Calculated properties

compound	symmetry	functional	surface energy [J/m2]
BaSnS2 (210) surface	P2_1/c	DFT-r2SCAN	0.38
Y4BSe3 (201) surface	Cmmm	DFT-r2SCAN	0.71